Computed values

* WMo3N8 (P-6m2): r²SCAN static dielectric constant 14.5
* YKS2 (R-3m), biaxially strained by +2% in the (11-20) plane, cell otherwise fixed: r²SCAN+D3(BJ)-ATM static dielectric constant 11.4
* Na2Se (Fdd2): r²SCAN static dielectric constant 8.4
* NbHfLaO6 (P-31c): r²SCAN static dielectric constant 29.2
* ZnCd3Se4 (R3m): r²SCAN (remark: doubtful) static dielectric constant 10.2
* LuSc3S4F4 (I4mm), +0.75% biaxial strain in the (110) plane: r²SCAN (remark: doubtful) static dielectric constant 22.2
* CdMg3TeS3 (R3m), [11-20] axis strained uniaxially by +1%: GGA-PBEsol static dielectric constant 8.0
* In5GaAl2O12 (P1): GGA-PBEsol static dielectric constant 12.2
* Cs2KRbTe2 (P-4m2): r²SCAN static dielectric constant 6.1
* KRbS (P4_2/mmc): GGA-PBEsol static dielectric constant 6.5
* AlCuC4N4 (P-43m): GGA-PBEsol static dielectric constant 3.5
* SrHfV2O8 (C2/m), +0.75% uniaxial strain along [001]: GGA-PBEsol static dielectric constant 14.4
* Be3CdSTe3 (R3m): GGA-PBEsol static dielectric constant 9.9
* K2NiF4-type Ca2SiO4: AM05 static dielectric constant 16.3
* SnZrRa2O6 (Fm-3m), under biaxial strain of -1% in the (001) plane: r²SCAN static dielectric constant 21.2
* Ta2YLaO8 (P2), under biaxial strain of -2.4% in the (001) plane: r²SCAN static dielectric constant 15.6
* SiGeO4 (Cc), +0.8% biaxial strain in the (001) plane: r²SCAN static dielectric constant 4.3
* TlHF2 (R-3m), [0001] axis strained uniaxially by -1%: GGA-PBEsol (remark: doubtful: two programs disagree under PBEsol) static dielectric constant 14.3
* Cd2Mg3ZnSe6 (P1): GGA-PBEsol static dielectric constant 8.8
* Y2CN2O2 (P-3m1): r²SCAN static dielectric constant 10.9
* ZnBe3S2Se2 (R3m), under biaxial strain of -4.5% in the (0001) plane: GGA-PBEsol static dielectric constant 8.1
* TiZrGe2O8 (Immm): GGA-PBEsol (remark: doubtful: two programs disagree under PBEsol) static dielectric constant 41.9
* ScGaAg2S4 (I-4): GGA-PBEsol static dielectric constant 10.0
* 15R-ZnS (R3m), +2.4% uniaxial strain along [11-20]: GGA-PBEsol static dielectric constant 9.0; vs measured: unstrained ZnS (phase not stated): static permittivity 8.3 (bulk value)
* AlKSi (P6_3/mmc): GGA-PBEsol (remark: doubtful) static dielectric constant 18.2
* Cd4S2SeTe (I-42m): GGA-PBEsol (remark: doubtful) static dielectric constant 11.3
* W4Zn3CdO16 (P2): GGA-PBEsol static dielectric constant 18.9
* Cd2BeTe3 (Cc): r²SCAN static dielectric constant 10.4
* CaSrCl4 (Cmmm): GGA-PBEsol static dielectric constant 7.2
* CdMg2Se2Te (Cmc2_1): GGA-PBEsol static dielectric constant 8.6
* Be2SrPAs (I4mm): GGA-PBEsol (remark: doubtful) static dielectric constant 28.5
* Au2Cs3Br (Immm): GGA-PBEsol static dielectric constant 6.5